First-principles data

r²SCAN run on Ti2N in P42/mnm, one I atom captured by the Ti monovacancy, I at Ti vacancy, 8 Ti and 2 N neighbours, host N displaced off lattice sites, vacancy formation included, I2 gas and elemental Ti references (remark: not checked against measurements) finished: heat of solution without zero-point correction = 5.24 eV, solution energy E_sol including zero-point energy = 5.26 eV
r²SCAN+rVV10 on r²SCAN geometries run on extra germanium atom in organosilicate glass (SiCOH) in which every Si bears one methyl group, charge q = +1, EF − E_VBM = Eg/2, mean of the per-cell minimum-energy sites (remark: not checked against measurements; the glass is a bond-switching model) finished: dissolution energy relative to bulk Ge = 3.37 eV, solution energy relative to a free germanium atom = -0.69 eV
r²SCAN+rVV10 on r²SCAN geometries run on an extra Rh atom in amorphous In2O3, charge -1, Fermi level at mid-gap, mean over cells' lowest sites (remark: not checked against measurements; a learned potential made the glass) finished: dissolution energy relative to bulk Rh = 1.66 eV, solution energy relative to a free rhodium atom = -4.13 eV
DD-PBE0 on r²SCAN geometries run on an extra Ni atom in amorphous Si4O5N2, charge 0, mean over cells' lowest sites (remark: not checked against measurements; a learned potential made the glass) finished: solution energy relative to a free nickel atom = -1.72 eV
RPBE on r²SCAN geometries run on Ni2Al3 in P-3m1, Li on Ni's site (remark: not checked against measurements) finished: Li impurity formation energy, referenced to bulk Li and bulk Ni = 1.53 eV
optB86b-vdW on r²SCAN geometries run on W2C in P-31m, Sc substitutional on W (remark: not checked against measurements) finished: Sc impurity formation energy, referenced to bulk Sc and bulk W = -1.56 eV
r²SCAN+rVV10 on rescaled r²SCAN geometries run on ZrSi2 in Cmcm, one B atom captured by the Si monovacancy, most stable inequivalent Si site, 2 Si neighbours around B, including the vacancy formation energy, B supplied by B2H6 with H2 as by-product, Si removed to elemental Si (remark: not checked against measurements) finished: heat of solution without zero-point correction = 0.32 eV, zero-point-corrected dissolution energy (zero-point term from r²SCAN) = -0.04 eV
HSE06 on r²SCAN geometries run on single Ge interstitial in H-free a-SiOC containing 9% C, total cell charge 0, mean over cells of the lowest-energy site (remark: not checked against measurements; the glass is a bond-switching model) finished: solution energy relative to a free germanium atom = -2.18 eV
PBEsol on r²SCAN geometries run on AlTa2C in P63/mmc, Ge substitutional on Al (remark: not checked against measurements) finished: Ge impurity formation energy, referenced to bulk Ge and bulk Al = 0.15 eV
RPBE on r²SCAN geometries run on VN in P-6m2, Ge substitutional on N (remark: not checked against measurements) finished: Ge impurity formation energy, referenced to bulk Ge and N2 = 6.88 eV
r²SCAN run on AlRh in Pm-3m, one He atom captured by the Al monovacancy, He with 8 Rh and 6 Al neighbors, including vacancy formation, chemical potentials from gaseous He and pure Al (remark: not checked against measurements) finished: heat of solution without zero-point correction = 3.74 eV, solution energy E_sol including zero-point energy = 3.83 eV
RPBE on r²SCAN geometries run on Ni2Si in Pnma, Re on Ni's site, the lowest of the inequivalent sites, rich limits set by the pure elements or spontaneous vacancies, ignoring other compounds (remark: not checked against measurements) finished: heat of solution of bulk rhenium at the Ni-rich limit = 0.95 eV, heat of solution of bulk rhenium at the Si-rich limit = 0.18 eV
PBEsol on r²SCAN geometries run on Ta in Im-3m, interstitial Ir atom (remark: not checked against measurements) finished: dissolution energy of Ir, referenced to bulk Ir = 3.04 eV
optB86b-vdW on r²SCAN geometries run on Pd2Si in P-62m, interstitial Au atom (remark: not checked against measurements) finished: dissolution energy of Au, referenced to bulk Au = 0.79 eV
PBEsol on r²SCAN geometries run on AlRu in Pm-3m, Ga substitutional on Al, Δμi ≤ 0 and vacancy E_f ≥ 0 as the only bounds on the rich limits, no limits from other compounds (remark: not checked against measurements) finished: heat of solution of bulk gallium at the Ru-rich limit = -0.65 eV, heat of solution of bulk gallium at the Al-rich limit = 0.60 eV
PBEsol on r²SCAN geometries run on ZrB2 in P6/mmm, Mn substitutional on B, Δμi ≤ 0 and vacancy E_f ≥ 0 as the only bounds on the rich limits, no limits from other compounds (remark: not checked against measurements; may not be converged with the cell's size) finished: heat of solution of bulk manganese at the Zr-rich limit = 3.32 eV, heat of solution of bulk manganese at the B-rich limit = 4.94 eV
RPBE on r²SCAN geometries run on RuSi in Pm-3m, interstitial Mo atom (remark: not checked against measurements; it pushes an atom of Ru off its site) finished: dissolution energy of Mo, referenced to bulk Mo = 7.14 eV
PBE0-D3(BJ) on r²SCAN+rVV10 geometries run on TiSi2O6 in non-crystalline form, one Ar atom, lowest-energy site in one cell, centered 3.08 Å from the nearest atom of the pristine glass, shortest contact Ar–O 3.13 Å (remark: not checked against measurements; a learned potential made the glass) finished: solution energy E_sol (gas-phase reference, negative = bound) = -0.24 eV
PBEsol on r²SCAN geometries run on TiB2 in P6/mmm, Li on Ti's site (remark: not checked against measurements; may not be converged with the cell's size) finished: Li impurity formation energy, referenced to bulk Li and bulk Ti = 3.38 eV
r²SCAN+rVV10 on rescaled r²SCAN geometries run on Zr in P63/mmc, interstitial C atom, C at the most stable site, with 6 Zr neighbors, diamond reference (remark: the same calculation in r2SCAN missed its lab check on heats of solution) finished: heat of solution without zero-point correction = -1.96 eV
optB86b-vdW on r²SCAN geometries run on RhSi in Pnma, Hf substitutional on Rh (remark: not checked against measurements; may not be converged with the cell's size) finished: Hf impurity formation energy, referenced to bulk Hf and bulk Rh = 1.40 eV
r²SCAN run on TiSi2 in Cmcm, Rh substitutional on Ti (remark: not checked against measurements) finished: Rh impurity formation energy, referenced to bulk Rh and bulk Ti = 1.90 eV
r²SCAN run on single interstitial Sn atom in a-W39Si23N38, geometry-optimized from the largest cavities, site average (remark: not checked against measurements; a learned potential made the glass; an estimate, as the glass settled further at some sites; the glass settled further at some sites) finished: dissolution energy relative to bulk Sn = 1.03 eV
RPBE on r²SCAN geometries run on TiSi in Pnma, Cu on Si's site (remark: not checked against measurements) finished: Cu impurity formation energy, referenced to bulk Cu and bulk Si = 1.19 eV